{"compound": "Ge1 Na3 Te3", "space_group": "C2/c", "method": "r2SCAN", "electronic contribution to the dielectric constant from r2SCAN": 6.32}
{"compound": "Ge1 K2 Se3", "space_group": "P-1", "method": "r2SCAN", "electronic contribution to the dielectric constant from r2SCAN": 4.16}
{"compound": "Ba1 La4 O8 Sr1", "space_group": "Pmc2_1", "method": "r2SCAN", "electronic contribution to the dielectric constant from r2SCAN": 4.19}
{"compound": "BaRh2Si9", "space_group": "C2/c", "method": "r2SCAN", "electronic contribution to the dielectric constant from r2SCAN": 28.20}
{"compound": "Ag1 Nb1 Rb2 S4", "space_group": "Fddd", "method": "r2SCAN", "electronic contribution to the dielectric constant from r2SCAN": 3.86}
{"compound": "xenotime HoPO4", "method": "r2SCAN", "electronic contribution to the dielectric constant from r2SCAN": 3.11}
{"compound": "SrMg2P2", "space_group": "P-3m1", "method": "r2SCAN", "electronic contribution to the dielectric constant from r2SCAN": 6.82}
{"compound": "monoclinic perovskite BiScO3", "method": "r2SCAN", "electronic contribution to the dielectric constant from r2SCAN": 5.27}
{"compound": "BaCa3Pb2O8", "space_group": "Pm", "method": "r2SCAN", "electronic contribution to the dielectric constant from r2SCAN": 4.38}
{"compound": "Be1 Ge2 N4 Zn1", "space_group": "I-4", "method": "r2SCAN", "electronic contribution to the dielectric constant from r2SCAN": 5.27}
{"compound": "Cu7 Ga8 Na1 O16", "space_group": "P1", "method": "r2SCAN", "electronic contribution to the dielectric constant from r2SCAN": 5.02}
{"compound": "Cd2 Mg2 Se1 Te3", "space_group": "C2", "method": "r2SCAN", "electronic contribution to the dielectric constant from r2SCAN": 5.85}
{"compound": "Mo2 O9 Zn3", "space_group": "P2_1/m", "method": "r2SCAN", "electronic contribution to the dielectric constant from r2SCAN": 3.49}
{"compound": "AgMg2AlSe4", "space_group": "I-42m", "method": "r2SCAN", "electronic contribution to the dielectric constant from r2SCAN": 5.05}
{"compound": "Zn2GeSiN4", "space_group": "P21", "method": "r2SCAN", "electronic contribution to the dielectric constant from r2SCAN": 5.09}
{"compound": "GeC6As2H18Cl4", "space_group": "P2_1/c", "method": "r2SCAN", "electronic contribution to the dielectric constant from r2SCAN": 3.01}
{"compound": "Hf1 Se6 Zr2", "space_group": "P-3m1", "method": "r2SCAN", "electronic contribution to the dielectric constant from r2SCAN": 9.47}
{"compound": "Cd1 Cu2 Se3 Si1 Te1", "space_group": "Cm", "method": "r2SCAN", "electronic contribution to the dielectric constant from r2SCAN": 8.89}
{"compound": "Al1 Au1 Cd2 S4", "space_group": "Fmm2", "method": "r2SCAN", "electronic contribution to the dielectric constant from r2SCAN": 5.60}
{"compound": "Ga1 Te2 Tl1", "space_group": "I4/mcm", "method": "r2SCAN", "electronic contribution to the dielectric constant from r2SCAN": 11.72}
{"compound": "NaDyS2", "space_group": "R-3m", "method": "r2SCAN", "electronic contribution to the dielectric constant from r2SCAN": 4.85}
{"compound": "P7 Pb1", "space_group": "P2_1/c", "method": "r2SCAN", "electronic contribution to the dielectric constant from r2SCAN": 11.94}
{"compound": "Bi3 In1 S6", "space_group": "R3m", "method": "r2SCAN", "electronic contribution to the dielectric constant from r2SCAN": 10.45}
{"compound": "BaZnO2", "space_group": "P3121", "method": "r2SCAN", "electronic contribution to the dielectric constant from r2SCAN": 3.87}